DFT results

crystal & symmetry & case & theory & remark & result & observed \\
\hline
Ni₃InN & No. 221 & Sc_In center, 1 of 8 replaced & HSE06 & - & mean density of states in a window of roughly ±0.4 eV centred on EF 0.210 states/eV per atom & - \\
PtAu₂Zn & No. 123 & Ni_Au center, 1 of 16 replaced & r2SCAN & - & mean density of states in a window of roughly ±0.4 eV centred on EF 0.228 states/eV per atom & - \\
Zr₂Rh₂₅ & No. 139 & dopant pair: middle & PBEsol & - & mean density of states in a window of roughly ±0.4 eV centred on EF 1.279 states/eV per atom & - \\
WMo₃C₄ & No. 31 & - & r²SCAN+SOC & - & mean density of states in a window of roughly ±0.4 eV centred on EF 0.195 states/eV per atom & - \\
HfTa2TiO8 & Cm & - & r2SCAN & - & mean density of states in a window of roughly ±0.4 eV centred on EF 0.252 states/eV per atom & - \\
Rh3Zn & R-3m & In substituting for Zn (site 2 of 2), 1 in 9 & PBEsol & - & mean density of states in a window of roughly ±0.4 eV centred on EF 1.167 states/eV per atom & - \\
NbSn₂Se₆ & No. 12 & - & r²SCAN+D3(BJ)-ATM & - & mean density of states in a window of roughly ±0.4 eV centred on EF 0.278 states/eV per atom & - \\
Y₅Pd₄In & No. 123 & La_Y center (14-fold site), 1 of 20 replaced & r2SCAN & - & mean density of states in a window of roughly ±0.4 eV centred on EF 0.601 states/eV per atom & - \\
BiInNi₂O₆ & No. 146 & - & HSE06 & doubtful: the cells may be in different spin or electronic states, so their differences needn't come from the stated change & mean density of states in a window of roughly ±0.4 eV centred on EF 0.270 states/eV per atom & - \\
VAu₆Cu & No. 47 & - & PBEsol & - & mean density of states in a window of roughly ±0.4 eV centred on EF 0.715 states/eV per atom; largest local spin magnetic moment μ_spin 2.487 μB & - \\
CaZn & P63/mmc & - & AM05 & - & mean density of states in a window of roughly ±0.4 eV centred on EF 0.783 states/eV per atom & - \\
SrAu2Ga2 & Cmme & Ge substituting for Ga (5-fold site), 1 in 12 & GAM & - & mean density of states in a window of roughly ±0.4 eV centred on EF 0.435 states/eV per atom & - \\
Hf₅Sn₃ & No. 193 & - & HSE06 & - & mean density of states in a window of roughly ±0.4 eV centred on EF 0.434 states/eV per atom & - \\
Fe₃Pt₆Mn₂Ni & No. 12 & - & HSE12s & not the ground state & mean density of states in a window of roughly ±0.4 eV centred on EF 0.201 states/eV per atom; spin polarization ratio near the Fermi energy -7.80 %; largest local spin magnetic moment μ_spin 4.473 μB; enthalpy of mixing ΔH_mix from the P4/mmm end members FePt₂Ni and FePt₂Mn -13.04 meV atom⁻¹ & - \\
Au₄AgCu₂Sn₅ & No. 156 & V_Au⁰ center (site 4 of 4), supercell size: 36 atoms & HSE06 & - & mean density of states in a window of roughly ±0.4 eV centred on EF 0.323 states/eV per atom & - \\
Rh₂Cu₅ & No. 2 & V_Cu⁰ center (next to 9 Cu and 3 Rh), supercell size: 28 atoms & PBEsol & - & mean density of states in a window of roughly ±0.4 eV centred on EF 1.030 states/eV per atom & - \\
CoPt₃CuNi₃ & No. 5 & - & PBEsol & doubtful: it relaxed to a cell whose proportions differ from the given one's by over 8% & mean density of states in a window of roughly ±0.4 eV centred on EF 1.312 states/eV per atom; spin polarization ratio near the Fermi energy -44.13 %; largest local spin magnetic moment μ_spin 1.867 μB; enthalpy of mixing ΔH_mix from the Imm2 end members CoPt₃Ni₄ and CoPt₃Cu₄ 10.31 meV atom⁻¹ & - \\
MgTaRu₂ & No. 225 & Hf_Ta center, dopant: Hf, 25% & v2-sregTM & doubtful: differences from other cells or methods may come from unequal k-meshes, smearings or other settings & mean density of states in a window of roughly ±0.4 eV centred on EF 0.794 states/eV per atom & - \\
CrIr₂Rh & No. 119 & Cr_Ir⁰ center (site 1 of 2), supercell size: 32 atoms & r2SCAN & - & mean density of states in a window of roughly ±0.4 eV centred on EF 0.917 states/eV per atom; spin polarization ratio near the Fermi energy 19.58 % & - \\
MgLa14Bi & P4/mmm & neutral La vacancy (site 4 of 5), 32-atom cell & HSE06 & - & mean density of states in a window of roughly ±0.4 eV centred on EF 1.175 states/eV per atom & - \\
LaYBC₂ & No. 107 & - & r2SCAN & - & mean density of states in a window of roughly ±0.4 eV centred on EF 0.282 states/eV per atom & - \\
Ca₃Ag₃Ga & No. 2 & Hg_Ga center, 1 of 4 replaced & TM & - & mean density of states in a window of roughly ±0.4 eV centred on EF 0.569 states/eV per atom & - \\
LaFe₃Ge₂ & No. 194 & Oᵢ⁰ center, supercell size: 36 atoms & HSE12 & doubtful: the cell's symmetry or starting geometry may have kept it from a lower structure & mean density of states in a window of roughly ±0.4 eV centred on EF 0.331 states/eV per atom & - \\
C38-type MnAlGe & - & Sn_Ge center, dopant: Sn, 25% & HSE06 & - & mean density of states in a window of roughly ±0.4 eV centred on EF 0.297 states/eV per atom; spin polarization ratio near the Fermi energy -16.72 %; total spin moment ms of the cell 14.45 μB; largest local spin magnetic moment μ_spin 3.905 μB & - \\
Mg₃Si₂ & No. 127 & - & rev-vdW-DF2 & - & mean density of states in a window of roughly ±0.4 eV centred on EF 0.259 states/eV per atom & - \\
SrLaTeSe & R3m & - & r²SCAN+D3(BJ)-ATM & - & mean density of states in a window of roughly ±0.4 eV centred on EF 0.464 states/eV per atom & - \\
MnGaGe & No. 129 & - & rVV10 & - & mean density of states in a window of roughly ±0.4 eV centred on EF 0.529 states/eV per atom; spin polarization ratio near the Fermi energy -42.40 %; largest local spin magnetic moment μ_spin 1.707 μB & ordered moment 1.66 μB (Cu2Sb type, for Mn, M(I) site) \\
CaTi₂O₄ & No. 63 & Fe_Ca center, 1 of 6 replaced & PBEsol & - & mean density of states in a window of roughly ±0.4 eV centred on EF 0.467 states/eV per atom; spin polarization ratio near the Fermi energy -15.15 %; total spin moment ms of the cell 3.121 μB; largest local spin magnetic moment μ_spin 3.123 μB & - \\
Mo₂SeTe₃ & - & V_Te⁰ center (site 2 of 3) in a sheet, supercell size: 36 atoms & HSE06 & - & mean density of states in a window of roughly ±0.4 eV centred on EF 0.144 states/eV per atom & - \\
beta-MoB2 & R-3m & Mn substituting for Mo, 1 in 8 & PBEsol & - & mean density of states in a window of roughly ±0.4 eV centred on EF 0.310 states/eV per atom & - \\
TaNbCo8Al2 & P3m1 & neutral Co-on-Al antisite (next to 3 Al, 12 Co and 1 Nb), 36-atom cell & r2SCAN & - & mean density of states in a window of roughly ±0.4 eV centred on EF 0.979 states/eV per atom; spin polarization ratio near the Fermi energy -39.82 %; total spin moment ms of the cell 39.61 μB; largest local spin magnetic moment μ_spin 1.831 μB & - \\
CaMgAg₄ & No. 216 & Cd_Mg center, 1 of 4 replaced & r²SCAN+D3(BJ) & - & mean density of states in a window of roughly ±0.4 eV centred on EF 0.449 states/eV per atom & - \\